DFT results

r2SCAN+U gives BaMo2O8V (P-3m1) an other spins edge below the valence band top of 3.44 eV and an other spins edge above the conduction band bottom of 0.10 eV. r2SCAN meta-GGA predicts that CaAg2AlF8 (P2/m) has an other spins edge below the valence band top of 0.34 eV and an other spins edge above the conduction band bottom of 3.16 eV.